Within r2SCAN+rVV10, non-crystalline In<sub>0.05</sub>Sb<sub>0.15</sub>Se<sub>0.8</sub> (remark: a learned potential made the glass) is found to have a ρ of 4.770 g/cm3, an E of 16.4 GPa, an average distance between bonded atoms of 2.546 Å and a ΔE<sub>f</sub> of -0.0738 eV atom⁻¹.

Within r2SCAN, non-crystalline Y<sub>0.44</sub>Al<sub>0.3</sub>Hf<sub>0.26</sub>O<sub>1.63</sub> (remark: a learned potential made the glass) is found to have a zero-frequency dielectric constant of 16.6.

Within r2SCAN+rVV10, non-crystalline Al<sub>0.65</sub>B<sub>0.35</sub>O<sub>1.5</sub> (remark: a learned potential made the glass) is found to have a ρ of 2.808 g/cm3, an E of 121 GPa, a mean cationic coordination number ⟨CN⟩ of 4.12, an average distance between bonded atoms of 1.702 Å and a ΔE<sub>f</sub> of -2.96 eV atom⁻¹.

Within r2SCAN, amorphous Zn62Al38 oxide (remark: a learned potential made the glass) is found to have a zero-frequency dielectric constant of 9.95.